Computed values

Sc3HfOs8 (11-20) surface (space group P3m1)
functional: DFT-r2SCAN
surface energy: 2.7 J m-2

NaLa(O2)2 (001) surface (space group P-1)
functional: DFT-r2SCAN
surface energy: 0.4 J m-2

Nb3B2 (space group P4/mbm), O in an interstitial position
functional: DFT-r2SCAN
binding energy of a single interstitial O atom: 1.67 eV
change in cell volume induced by one extra oxygen atom: 7.7 Å^3
ΔM_tot of the cell on adding one O atom: 0.00 μ_B

Mg2ZnBeTe4 (space group I-4)
functional: r2SCAN+rVV10
electron effective mass in the lightest direction: 0.34 m_e
m*e along the heaviest axis: 0.69 m_e
CB to CB+1 separation ΔE at the CBM k-point: 0.22 eV
minimum interband spacing to the next-higher band over near-edge electron states: 0.22 eV
abs(Ec↑ − Ec↓): 0.00 eV
effective hole mass mh* along the direction of smallest mass: 0.66 m_e

LiLa4Ni (100) surface (space group F-43m), NM calculation
functional: DFT-r2SCAN
surface energy: 0.8 J m-2

Hf5Te2 (space group I4/mmm)
functional: r2SCAN+D4
exfoliation energy: 20.7 meV/Å²
exfoliation energy E_exf (dispersion term omitted): 8.4 meV/Å²

RbRu2O6 (space group Fd-3m)
functional: DFT-r2SCAN
calculated density: 4.98 g/cc
energy above the convex hull of competing phases: 23 meV/atom
cohesion energy: 4.57 eV atom⁻¹
DOS at the Fermi level: 0.33 per eV per atom

Lu4Hf3O12 (space group P-1)
functional: DFT-r2SCAN
volume: 13 A^3/atom